Computed values

DFT (r2SCAN) gives the neutral C_i defect in C2 Hf1 Ta2 (space group Immm) (35-atom cell, from the pure elements) a formation enthalpy of -1.6 eV.
DFT (r2SCAN) gives the neutral Cd_Zn defect (site 1 of 2) in Cd2 S2 Se1 Zn1 (space group Cm) (24-atom cell, from the pure elements) a formation enthalpy of 0.2 eV.